First-principles data

Crystal & Symmetry & Case & Functional & Remark & Local spin population from Voronoi analysis [electrons] \\
\hline
diamond cubic Si & Fd-3m & Au on Si's site next to interstitial F, charge 0, spin 1, about Cs symmetry, nucleus: Si with 3 Si at 2.33 to 2.34 Å and 1 Au at 2.43 Å, with the most spin, mean of 3 alike & r²SCAN on HSE06 geometries & the ground state is unsure & 0.277 \\